DFT results

Formula  Space group  Theory  Room-temperature resistivity [μΩ·cm]
Al5Co4Ru  P4/mmm  r²SCAN  7.1
Al5IrRh4  P4/m  PBEsol  5.5
CaZnCu  P4/nmm  r²SCAN  15.1
IrPt  Pmmn  PBEsol  8.7